Calculated properties

* Zr3TiO8 in I-42m, (001) surface: r2SCAN+rVV10 surface energy 1.54 J m-2
* Sr6Mg23Bi(100) in Fm-3m, #225: r2SCAN meta-GGA surface energy 0.61 J m-2